Calculated properties

crystal  case  theory  remark  result
volume diffusion of gallium in ruthenium  -  RPBE  the same calculation in r2SCAN missed its lab check  Q = E$_{f}$ + E$_{m}$ (E$_{f}$ = 0 if no defect must form) 4.36 eV
a-GaZnO (Ga:Zn = 1:2)  Zn atom (bonded to 4 O at 1.92 to 2.05 Å), quenched structure 6, no defects  r2SCAN meta-GGA  such values missed their lab check; a learned potential made the glass  C_Q (e²qQ/h) of ⁶⁷Zn -15.6 MHz; asymmetry parameter η of the electric field gradient tensor 0.56
AlN(10$\bar{1}$0) passivated with one NH$_{2}$ group on every outermost Al and one H atom on every outermost N  band of the Al-N stretch of NH2 bonded to Al (one mode per cell) at the reacting site after the step N-H* + SiMe3(NMe2) → N-SiMe3* + HNMe2, slab model with a cell area of 0.9 nm²  r2SCAN+rVV10  the product may have lower forms  band position (harmonic approximation) 732 cm⁻¹; harmonic vibrational frequency upon H-to-D isotopic substitution 704 cm⁻¹
Ir(111), with a quarter layer of O in fcc hollows (2×2)  C atom (bonded to 3 H and N; C-N 1.48 Å; one of 2 alike) of intact adsorbed AlH3(NMe3), coverage 0.98 per nm²  RPBE ΔSCF on r2SCAN+rVV10 geometries  its lab check passed, but had no case like this; at best metastable, as a reacted form is lower  C 1s core-level binding energy (CLBE, Fermi-level reference, aligned to one measured peak) 284.98 eV
wurtzite ZnO  Bi substitutional on Zn, M$_{tot}$ = 1 μ_B at q = +2, M$_{tot}$ = 0 μ_B at q = +1  DD-r2SCAN  such values missed their lab check  lattice relaxation energy in charge state +2, starting from the relaxed structure of charge state +1 0.70 eV; mean number of phonons emitted (Huang–Rhys factor) on relaxing in charge state +2 from the charge +1 geometry 15; accepting-mode phonon energy ħΩ for charge state +2, along the +2/+1 configuration coordinate 40 meV; lattice relaxation energy in charge state +1, starting from the relaxed structure of charge state +2 0.76 eV; mean number of phonons emitted (Huang–Rhys factor) on relaxing in charge state +1 from the charge +2 geometry 16; accepting-mode phonon energy ħΩ for charge state +1, along the +2/+1 configuration coordinate 41 meV
O-site Cl dopant in amorphous InGaZnO (In/Ga/Zn = 1/1/2)  replacing O that was bonded to Zn at 1.93, 2.01 and 2.11 Å and In at 2.08 Å, Fermi energy at the conduction band edge, with respect to ½Cl$_{2}$ and ½O$_{2}$  r2SCAN meta-GGA  a learned potential made the glass; not checked against measurements; one site in one model; includes a lasting rearrangement of the glass  E^f (q = +1) 0.78 eV
hydroxylated α-Al2O3(0001), with 15.3 bridging OH per nm²  band of the O-H stretch of hydrogen-bonded OH bonded to two Al (the lower in wavenumber of 2 such; one mode per cell) at the reacting site before the step O-SiMe3* + AlMe3 → O-AlMe2* + SiMe4 (earlier: SiMe3(NMe2) binds at O-H and loses NMe2 as HNMe2), 1.4 nm² cell  r2SCAN+rVV10  not checked against measurements  IR intensity per cell from the dynamic dipole normal to the surface 0.1 km/mol
Ga substituting for one Ni atom at a depth of 3.3 Å in Ni/Si-terminated NiSi(010)  lattice parameters b < a < c  BEEF-vdW on rescaled rev-vdW-DF2 geometries  the same calculation in rev-vdW-DF2 missed its lab check on pure metals  substitution energy of Ga for Ni (Ga referenced to gas-phase GaH$_{3}$ minus 3/2 H$_{2}$, Ni to ferromagnetic bulk Ni) 0.97 eV; energy of the impurity at this site relative to the same kind of site 5.0 Å deep (negative means more stable here) -0.08 eV
a-InGaO (In:Ga = 1:2)  O atom (bonded to 3 Ga; 3.31 Å from the defect) at an O vacancy holding two H (charge +2; as one H on metal and a hydroxyl; the missing O was bonded to 2 In and 1 Ga; nearest metals Ga at 1.9 Å, In at 2.3 Å, In at 2.4 Å, In at 3.4 Å and Ga at 3.5 Å)  HSE06 on r2SCAN geometries  such values missed their lab check; a learned potential made the glass; includes a lasting rearrangement of the glass  ¹⁷O NMR quadrupolar coupling parameter C_Q 6.59 MHz
O_i close to the Ge(001)–HfO$_{2}$ boundary  1.1 Å into the Ge from interface 1, the upper (001) face of Ge against HfO2, bonded to 2 Ge at charge +2, bonded to 1 Ge + 1 Hf at charge -2, Fermi level at the VBM of Ge, against O2 molecules  HISS  one site in one model; includes a wider rearrangement of the stack; not converged with the cell's size; not checked against measurements  defect formation energy E$_{f}$ for q = +2 -3.90 eV; defect formation energy E$_{f}$ for q = +1 -3.01 eV; defect formation energy E$_{f}$ for q = 0 -2.68 eV
zircon-type HfSiO$_{4}$  Y substitutional on Hf complexed with a Si antisite on the Hf site, charge -1, Cs symmetry, atom: the defect's Si, with 5 O and 1 Si as neighbours  r2SCAN meta-GGA  -  on-site force constant along the stiffest axis (all other atoms fixed) 25.6 eV/Å²; on-site force constant along the intermediate principal axis (all other atoms fixed) 24.4 eV/Å²; smallest eigenvalue of the on-site force-constant matrix with all other atoms held fixed 13.9 eV/Å²
oxidation of the Ge–H bond in the SiGe cluster model Ge(SiH$_{3}$)$_{2}$(OH)–H by H$_{2}$O$_{2}$ in aqueous solution  3 more waters included explicitly, 1 mol dm⁻³ etchant, oxidation proceeds stepwise  ωB97M-V/C-PCM//B3LYP-D4  this method missed its lab check; the change with temperature is unreliable; probably too high, as this functional overestimates saddles with a long O-O bond; ωB97M-V's barriers for Ge and SiGe are far above those from measured etch rates  lg(k/s⁻¹) per bond from Eyring theory at 80 °C and c(etchant) = 1 mol/L -11.4
Si dangling bond (backed by three C) with N in place of the Si near the interface of SiO2 on the polar faces of 4H-SiC (model 2)  at a depth of 0.8 Å in 4H-SiC, measured from interface 1 between its Si face (0001) and SiO$_{2}$  HISS  one site in one model; one charge is only metastable; the same calculation in HSE06 missed its lab check  ε(+2/+1) − E$_{VBM}$, 4H-SiC -0.36 eV; ε(-1/-2) − E$_{VBM}$, 4H-SiC 3.88 eV
reaction Zr(N(CH3)2)4(g) + 3/2 [Al(N(CH3)2)3]2(g) → ZrAl3(s) + 13 CH3NCH2(g) + 13/2 H2(g)  -  optB88-vdW//rev-vdW-DF2  this method missed its lab check, putting depositions too far uphill  reaction energy without zero-point or thermal corrections 21.30 eV; Gibbs free energy of reaction at 200 °C and 1 bar partial pressure of each gas 6.70 eV; Gibbs free energy of reaction at 300 °C and 1 bar partial pressure of each gas 4.15 eV; Gibbs free energy of reaction at 400 °C and 1 bar partial pressure of each gas 1.59 eV
oxidative attack of H$_{2}$O$_{2}$ on the In–Sb bond of the In(OH)$_{2}$(H$_{2}$O)–SbH$_{2}$ cluster model of InSb in water  3 more waters included explicitly, 1 mol dm⁻³ etchant, oxidation proceeds stepwise  ωB97M-V/SMD//B3LYP-D4  this method missed its lab check; probably too high, as this functional overestimates saddles with a long O-O bond; the metal has fewer neighbors than in many solids, so may react far more easily than its film; the metal may hold too few waters; ωB97M-V's barriers on metals are below measured ones  Gibbs energy of activation at 25 °C taken as the largest increase from the reactants or any preceding minimum 106.3 kJ mol⁻¹; lg(k/s⁻¹) per bond from Eyring theory at 25 °C and c(etchant) = 1 mol/L -5.8
NH$_{3}$_ads → NH$_{2}$_ads + H_ads on aluminum-terminated Ni$_{2}$Al$_{3}$(10$\bar{1}$1)  -  rev-vdW-DF2  this method missed its lab check  E$_{a}$ from the adsorbed reactant 0.83 eV; E$_{TS}$ relative to the gas-phase reactant -0.29 eV
a-InGaZnO (In:Ga:Zn = 4:2:3)  O atom (neighbours Ga at 1.88 Å (which has 5 O), In at 2.08 Å (6 O), In at 2.22 Å (6 O)), melt-quench model no. 5, without defects, 1 eV smearing, energy calibration from the experimental ZnO peak position  LAK with a full core hole on r2SCAN geometries  such values missed their lab check; a learned potential made the glass  onset energy of the oxygen K-edge NEXAFS spectrum at the 0.25 Mb level 531.55 eV; E$_{centroid}$ (O K-edge XAS, 528–548 eV) 538.33 eV; O K-edge XAS peak position (1st of 3 peaks) 533.4 eV; O K-edge NEXAFS peak energy (2nd peak out of 3) 538.7 eV; O K-edge XANES peak position (peak 3 of 3) 542.8 eV
gaseous MoCp(allyl)(CO)2  name: (allyl)dicarbonyl(cyclopentadienyl)molybdenum  binary-encounter-Bethe (BEB) theory on G0W0 levels//ωB97X-D3(BJ)  not checked against measurements  electron-impact total ionization cross section (TICS) at 8 eV 0.235 Å²; electron-impact total ionization cross section (TICS) at 10 eV 1.35 Å²; electron-impact total ionization cross section (TICS) at 12 eV 3.10 Å²; electron-impact total ionization cross section (TICS) at 15 eV 6.22 Å²; electron-impact total ionization cross section (TICS) at 20 eV 13.0 Å²; electron-impact total ionization cross section (TICS) at 30 eV 22.8 Å²
hydroxylated m-HfO$_{2}$($\bar{1}$11) termination (per nm²: 2.3 terminal OH, 2.3 μ-OH, 2.3 H$_{2}$O)  surface O atom (bonded to 3 Hf, and to O of the adsorbate; 1.7 Å below the adsorbate-free surface's top heavy atom) beside adsorbed atomic O, adsorption density 0.76 nm⁻²  r2SCAN ΔSCF on r2SCAN+rVV10 geometries  its lab check passed, but had no case like this  initial-state contribution to the substrate-referenced oxygen 1s binding-energy shift 2.18 eV
a-InGaZnO (In:Ga:Zn = 3:2:1)  O atom (bonded to 1 Ga and 3 Zn; 3.53 Å from the defect) at interstitial H (charge +1; as a hydroxyl; nearest metals Zn at 2.3 Å, In at 2.4 Å, In at 2.6 Å, In at 2.7 Å and In at 3.5 Å)  LAK on r2SCAN geometries  such values missed their lab check; a learned potential made the glass  ¹⁷O NMR quadrupolar coupling parameter C_Q 3.97 MHz
inward nitrogen diffusion at NbSi$_{2}$(10$\bar{1}$2) (Si-terminated)  nitrogen coverage 1.0 nm⁻², from the most favorable site on the surface to the most favorable one at most 2.15 Å beneath it  BEEF-vdW + harmonic transition-state theory on rescaled rev-vdW-DF2 geometries and vibrations  not checked against measurements  decimal logarithm of the rate constant k in reciprocal seconds at 200 °C -6.9; decimal logarithm of the rate constant k in reciprocal seconds at 300 °C -3.4; decimal logarithm of the rate constant k in reciprocal seconds at 400 °C -1.0
gas-phase formation of W(NH$_{2}$)$_{3}$Br$_{2}$ and HBr from W(NH$_{2}$)$_{2}$Br$_{3}$ and NH$_{3}$ by protonolysis  -  ωB97X-D3(BJ)  -  molar activation entropy from infinitely separated reactants along the doublet reaction path at 1 bar and 298 K -150.9 J/(mol K); change in zero-point energy on going from the free reactants to the doublet transition state -6.8 kJ mol⁻¹
Sb-doped anatase TiO$_{2}$ (I41/amd) with 1.56% of the Ti sites substituted (4.6×10²⁰ cm⁻³)  non-SOC calculation, ordered array of neutral impurities, host at its undoped r2SCAN lattice constants  r2SCAN meta-GGA  not checked against measurements  Fermi level relative to the conduction band minimum in the rigid-band model of the undoped host with the same number of electrons 0.213 eV; D(E$_{F}$) for rigid bands of the pure host at matched electron density 3.6e+21 per eV per cm³
the reaction Al(C2H5)2(acac)* → Al(C2H5)(acac)* + C2H5* on Al/Ru-terminated RuAl(110)  acac: acetylacetonate  rev-vdW-DF2  this method puts whole depositions too far uphill  Δ$_{r}$E for separately adsorbed species -0.33 eV